PBEsol predicts that BaCaH₄Ge₂O₈ (I4̄, No. 82) has a formation energy from the elements of -1.93 eV per atom.